{"compound": "e + PbF → Pb+ + F- + e (ion-pair production, gas phase)", "method": "ωB97M-V//ωB97X-D3(BJ)", "remark": "not checked against measurements", "thermochemical threshold energy at 0 K [eV]": 7.72}
{"compound": "dissociative electron attachment to gas-phase SFCl yielding SF⁻ + Cl", "method": "B2GP-PLYP-D3(BJ)//ωB97X-D3(BJ)", "remark": "not checked against measurements", "thermochemical threshold energy at 0 K [eV]": 0.51}
{"compound": "gas-phase EI fragmentation pathway RuHF₂ + e⁻ → RuF₂ + H⁺ + 2e⁻", "method": "r²SCAN-D4//ωB97X-D3(BJ)", "remark": "not checked against measurements", "thermochemical threshold energy at 0 K [eV]": 16.08}
{"compound": "the gas-phase dissociative ionization e⁻ + TeCl(NMe2) → Te(NMe2) + Cl⁺ + 2 e⁻", "method": "PBE0-D3(BJ)//ωB97X-D3(BJ)", "remark": "not checked against measurements", "thermochemical threshold energy at 0 K [eV]": 15.71}
{"compound": "gas-phase dissociative ionization e⁻ + AlH(tBu) → Al(tBu) + H⁺ + 2 e⁻", "method": "r²SCAN-D4//ωB97X-D3(BJ)", "remark": "not checked against measurements", "thermochemical threshold energy at 0 K [eV]": 15.84}
{"compound": "the gas-phase dissociative ionization e⁻ + SnCl2(CO) → SnCl2 + CO⁺ + 2 e⁻", "method": "PBE0-D3(BJ)//ωB97X-D3(BJ)", "remark": "not checked against measurements", "thermochemical threshold energy at 0 K [eV]": 14.19}
{"compound": "gas-phase dipolar dissociation e⁻ + Ir(SiH₃) → SiH₃⁺ + Ir⁻ + e⁻", "method": "PBE0-D3(BJ)//ωB97X-D3(BJ)", "remark": "not checked against measurements", "thermochemical threshold energy at 0 K [eV]": 9.84}
{"compound": "dissociative attachment process e + V(O)H → O⁻ + VH in the gas phase", "method": "B2GP-PLYP-D3(BJ)//ωB97X-D3(BJ)", "remark": "not checked against measurements", "thermochemical threshold energy at 0 K [eV]": 5.17}
{"compound": "dissociative attachment process e + SiHFI₂ → I⁻ + SiHFI in the gas phase", "method": "CCSD(T)//ωB97X-D3(BJ)", "remark": "not checked against measurements", "thermochemical threshold energy at 0 K [eV]": 0.18}
{"compound": "gas-phase dissociative electron attachment e⁻ + Ti(NEt2)2 → Ti(NEt2)⁻ + NEt2", "method": "B2GP-PLYP-D3(BJ)//ωB97X-D3(BJ)", "remark": "not checked against measurements", "thermochemical threshold energy at 0 K [eV]": 2.99}
{"compound": "gas-phase dissociative electron attachment e⁻ + MoCpH(CO)2 → MoCp(CO)2⁻ + H", "method": "ωB97M-V//ωB97X-D3(BJ)", "remark": "not checked against measurements; a ground state's spin is unsure", "thermochemical threshold energy at 0 K [eV]": 1.27}
{"compound": "the gas-phase dissociative electron attachment e⁻ + TiH2F2 → TiH2F + F⁻", "method": "B2GP-PLYP-D3(BJ)//ωB97X-D3(BJ)", "remark": "not checked against measurements", "thermochemical threshold energy at 0 K [eV]": 2.73}
{"compound": "gas-phase dissociative ionization e⁻ + MoCp2Cl → MoCp2⁺ + Cl + 2 e⁻", "method": "PBE0-D3(BJ)//ωB97X-D3(BJ)", "remark": "not checked against measurements", "thermochemical threshold energy at 0 K [eV]": 9.26}
{"compound": "the gas-phase dissociative ionization e⁻ + As(SH)3 → As(SH)2⁺ + SH + 2 e⁻", "method": "ωB97M-V//ωB97X-D3(BJ)", "remark": "not checked against measurements", "thermochemical threshold energy at 0 K [eV]": 9.85}
{"compound": "electron-impact cracking of GaH₂(OH) gas to GaH(OH)⁺ + H + 2e⁻", "method": "ωB97M-V//ωB97X-D3(BJ)", "remark": "not checked against measurements", "thermochemical threshold energy at 0 K [eV]": 10.58}
{"compound": "gas-phase ion-pair dissociation e⁻ + CHBrI₂ → CBrI₂⁺ + H⁻ + e⁻", "method": "PBE0-D3(BJ)//ωB97X-D3(BJ)", "remark": "not checked against measurements", "thermochemical threshold energy at 0 K [eV]": 10.72}
{"compound": "gas-phase dissociative electron attachment e⁻ + InH3(NMe3) → InH2(NMe3)⁻ + H", "method": "B2GP-PLYP-D3(BJ)//ωB97X-D3(BJ)", "remark": "not checked against measurements", "thermochemical threshold energy at 0 K [eV]": 2.30}
{"compound": "gas-phase reaction e + MnH(CO)₅ → CO⁺ + MnH(CO)₄ + 2e", "method": "B2GP-PLYP-D3(BJ)//ωB97X-D3(BJ)", "remark": "not checked against measurements", "thermochemical threshold energy at 0 K [eV]": 16.32}
{"compound": "the gas-phase ion-pair formation e⁻ + FeCp(OH) → Fe(OH)⁺ + Cp⁻ + e⁻", "method": "ωB97M-V//ωB97X-D3(BJ)", "remark": "not checked against measurements", "thermochemical threshold energy at 0 K [eV]": 9.39}
{"compound": "the gas-phase dissociative ionization e⁻ + AlCl(NHtBu) → Al(NHtBu)⁺ + Cl + 2 e⁻", "method": "CCSD(T)//ωB97X-D3(BJ)", "remark": "not checked against measurements", "thermochemical threshold energy at 0 K [eV]": 11.19}
{"compound": "gas-phase ion-pair process e⁻ + Se(NCO)₂ → Se(NCO)⁺ + NCO⁻ + e⁻", "method": "ωB97M-V//ωB97X-D3(BJ)", "remark": "not checked against measurements", "thermochemical threshold energy at 0 K [eV]": 8.00}
{"compound": "gas-phase ion-pair formation e⁻ + HfF(NMe2) → HfF⁺ + NMe2⁻ + e⁻", "method": "CCSD(T)//ωB97X-D3(BJ)", "remark": "not checked against measurements", "thermochemical threshold energy at 0 K [eV]": 10.70}
{"compound": "dissociative electron attachment to gas-phase MoH₃ yielding MoH₂⁻ + H", "method": "B2GP-PLYP-D3(BJ)//ωB97X-D3(BJ)", "remark": "not checked against measurements", "thermochemical threshold energy at 0 K [eV]": 1.44}
{"compound": "gas-phase dissociative ionization e⁻ + ScCl2(NEtMe) → ScCl2⁺ + NEtMe + 2 e⁻", "method": "B2GP-PLYP-D3(BJ)//ωB97X-D3(BJ)", "remark": "not checked against measurements", "thermochemical threshold energy at 0 K [eV]": 11.10}
{"compound": "gas-phase dissociative ionization e⁻ + V(OMe)4 → V(OMe)3 + OCH3⁺ (rearranged) + 2 e⁻", "method": "PBE0-D3(BJ)//ωB97X-D3(BJ)", "remark": "not checked against measurements", "thermochemical threshold energy at 0 K [eV]": 10.72}
{"compound": "gas-phase EI fragmentation pathway ReO₃(OH) + e⁻ → ReO₂(OH) + O⁺ + 2e⁻", "method": "PBE0-D3(BJ)//ωB97X-D3(BJ)", "remark": "not checked against measurements", "thermochemical threshold energy at 0 K [eV]": 19.73}
{"compound": "gas-phase dissociative ionization e⁻ + Nb(NtBu)H3 → NbH3⁺ + NtBu + 2 e⁻", "method": "CCSD(T)//ωB97X-D3(BJ)", "remark": "not checked against measurements; some of this molecule's thresholds have a large triples correction", "thermochemical threshold energy at 0 K [eV]": 14.33}
{"compound": "gas-phase dissociative electron attachment e⁻ + Ir(allyl)(CO)3 → Ir(CO)3 + allyl⁻", "method": "PBE0-D3(BJ)//ωB97X-D3(BJ)", "remark": "not checked against measurements", "thermochemical threshold energy at 0 K [eV]": 2.39}
{"compound": "the gas-phase ion-pair formation e⁻ + Ru(CO)2 → Ru(CO)⁻ + CO⁺ + e⁻", "method": "ωB97M-V//ωB97X-D3(BJ)", "remark": "not checked against measurements", "thermochemical threshold energy at 0 K [eV]": 14.82}
{"compound": "e + SnCl(OH)₂ → OH + SnCl(OH)+ + 2e (dissociative ionization, gas phase)", "method": "PBE0-D3(BJ)//ωB97X-D3(BJ)", "remark": "not checked against measurements", "thermochemical threshold energy at 0 K [eV]": 11.41}
{"compound": "gas-phase dissociative electron attachment e⁻ + Ti(allyl)Cl3 → TiCl3⁻ + allyl", "method": "B2GP-PLYP-D3(BJ)//ωB97X-D3(BJ)", "remark": "not checked against measurements", "thermochemical threshold energy at 0 K [eV]": 0.03}
{"compound": "the gas-phase dissociative ionization e⁻ + SiH2FCl → SiH2F⁺ + Cl + 2 e⁻", "method": "ωB97M-V//ωB97X-D3(BJ)", "remark": "not checked against measurements", "thermochemical threshold energy at 0 K [eV]": 12.90}